PET-OMat-S (machine-learned potential) predicts that ordered Hf0.25Ti0.75O2 [Cmmm] (+1.5% uniaxial deformation along [010], cell otherwise fixed) has a strain energy E_s of 3.162 meV/atom and a uniaxial stress (tension positive) of 5.907 GPa.